- NaLiBaCa5N2 (Amm2): DFT (PBEsol) formation energy per atom -0.45 eV per atom
- MoNbS4 (P-6m2), substitutional W impurity at the Nb site, +3% biaxial strain in the (0001) plane, 1/4 doping: PBE+D3(BJ) density of states within about 0.4 eV of the Fermi energy 0.304 states/eV per atom
- Li2CN2 (I4/mmm), (100) surface, 3.7 Å film: DFT (PBE) calculated Eg^dir 3.580 eV
- (0001)-oriented hexagonal lanthanum sesquioxide surface, 6.2 Å thick film: revPBE (remark: doubtful: it includes the strain energy of another functional's geometry) γ_surf 0.59 J m-2